Computed values

Crystal & Space group & Functional & Remark & Result \\
\hline
CdSiAsP & I2_12_12_1, orthorhombic & r²SCAN & - & electronic permittivity by r2SCAN 10.42 \\
ZrAsTe & Immm, orthorhombic & Boltzmann equation in r2SCAN+rVV10 & without scattering by electrons; metallic, and in good metals electrons carry most of the heat; the lattice part leaves out scattering by electrons, so may be too high & ratio of the best direction's lattice thermal conductivity to the worst's at 300 K by the Boltzmann equation in r2SCAN 2.08; lattice thermal conductivity in its worst direction at 300 K by the Boltzmann equation in r2SCAN 7.35 W/(m K); mean lattice thermal conductivity at 300 K by the Boltzmann equation in r2SCAN 10.46 W/(m K) \\